Computed values

ordered LaPtI0.25Br0.75 (Cm, No. 8) by r2SCAN+D3(BJ) => average nearest-neighbor distance around I (CN = 3) 3.317 Å, average nearest-neighbor distance around Br (CN = 3) 3.122 Å
Sn4AsI3Br2 (C2/m, No. 12) by hybrid DFT (HSE06) => average nearest-neighbor distance around I (CN = 3) 3.201 Å, average nearest-neighbor distance around Br (CN = 3) 3.025 Å
K2ThI2Br4 (C2/m, No. 12) by r2SCAN+D3(BJ) => average nearest-neighbor distance around I (CN = 3) 3.358 Å, average nearest-neighbor distance around Br (CN = 3) 3.139 Å
Cu2ZnI3Cl (Cm, No. 8) by DFT (r2SCAN) => average nearest-neighbor distance around I (CN = 3) 2.608 Å, average nearest-neighbor distance around Cl (CN = 3) 2.364 Å
ordered LaPtI0.5Br0.5 (C2/m, No. 12) by r2SCAN+D3(BJ) => average nearest-neighbor distance around I (CN = 3) 3.326 Å, average nearest-neighbor distance around Br (CN = 3) 3.119 Å
Ba4SbI5 (C2/m) by DFT (r2SCAN) => average nearest-neighbor distance around I (CN = 3) 3.524 Å
ordered BiSeI0.25Br0.5Cl0.25 (Cm, No. 8) by r2SCAN+D3(BJ) => average nearest-neighbor distance around I (CN = 3) 3.237 Å, average nearest-neighbor distance around Cl (CN = 3) 2.975 Å